compound; space group; case; functional; result
monoclinic W3Mo2N5; Cm; +0.5% biaxial strain parallel to (100); DFT (r2SCAN); "longest distance from N to its first shell of neighbours 2.283 Å; strain normal to the (100) plane -0.437 %"
orthorhombic GaBN2; Pmm2; -; r2SCAN+rVV10; longest distance from N to its first shell of neighbours 1.555 Å
Ta2W3MoN6; Amm2; -; DFT (PBE); longest distance from N to its first shell of neighbours 2.239 Å
Nb2CN; C2/m; -4.5% biaxial strain in the (001) plane; DFT (PBE); "longest distance from N to its first shell of neighbours 2.325 Å; strain normal to the (001) plane 3.381 %"